| formula | space group | case | theory | remark | isotropic ⁷³Ge hyperfine constant [MHz] | ⁷³Ge dipolar hyperfine constant T (A∥ = a_iso + 2T) [MHz] |
|---|---|---|---|---|---|---|
| diamond-cubic Ge | Fd-3m | interstitial Ti, at the measured lattice, charge +2, spin 1, about C3v symmetry, nucleus: Ge with 4 Ge at 2.44 to 2.45 Å, 5.02 Å from the atom with the most spin, mean of 3 alike | HSE | the isotropic part lacks core polarization | -7.21 | -0.16 |
| rutile GeO2 | P42/mnm | N on O's site next to Si on Ge's site, charge 0, spin 1/2, about C2v symmetry, nucleus: Ge with 5 O at 1.88 to 1.92 Å and 1 N at 1.93 Å, 1.93 Å from the atom with the most spin, mean of 2 alike | HSE | the isotropic part lacks core polarization | 20.4 | 0.53 |